First-principles data

compound  space group  theory  lightness (L*)  redness (a*)  CIELAB b*  metric chroma C*ab
LaRu₂Al₁₀  Cmcm  r2SCAN  81  0.00  1  1
CaSc2Rh3  P4/mmm  r2SCAN  76  1  23  23